Simulation summary

formula & space group & system & theory & remark & result \\
\hline
surface reaction NH$_3$* + Br* → NH$_2$* + HBr* on the Si-terminated (112) surface of tetragonal MoSi$_2$ & - & - & harmonic transition-state theory on RPBE//rev-vdW-DF2 & a lower minimum lies just before the saddle & log10 of the forward rate coefficient in s⁻¹ per surface site at 200 °C, for unit coverages of the reactants 2.0; log10 of the forward rate coefficient in s⁻¹ per surface site at 300 °C, for unit coverages of the reactants 4.1; log10 of the forward rate coefficient in s⁻¹ per surface site at 400 °C, for unit coverages of the reactants 5.5 \\
hydrogen transfer from adsorbed Ta(NH$_3$)I$_5$ to the N-terminated ε-TaN(10$\bar{1}$1) surface to form adsorbed Ta(NH$_2$)I$_5$ & - & - & harmonic transition-state theory on r2SCAN+rVV10//rev-vdW-DF2 & the same calculation in rev-vdW-DF2 missed its lab check on barriers; further bonds break past the saddle & base-10 logarithm of the forward reaction rate constant in s⁻¹ at 200 °C 10.6; base-10 logarithm of the forward reaction rate constant in s⁻¹ at 300 °C 11.0; base-10 logarithm of the forward reaction rate constant in s⁻¹ at 400 °C 11.3; log10 of the site-normalized backward rate constant in s⁻¹ at unit coverages, 300 °C 0.7 \\
atomic H adsorbed on Ir(111) precovered with 7.8 CH per nm² & - & 1.03 nm² cell & r2SCAN+rVV10//rev-vdW-DF2 & the same calculation in rev-vdW-DF2 missed its lab check on clean surfaces & formation energy relative to H$_2$(g) -0.46 eV; ΔΔE_ads vs. clean surface (positive = weaker binding) 0.16 eV \\
Al & Fm-3m & jump of one solute Sn atom into a neighboring Al vacancy, 2.83 Å jump with fractional vector 0, 0.5, 0.5 & PBEsol + a wind-force scattering model & the same calculation in r2SCAN missed its lab check & electron-wind parameter K = ρZ_wind for I ∥ jump vector, counted negative when the wind drives the atom along the electron flow -183 uOhm cm \\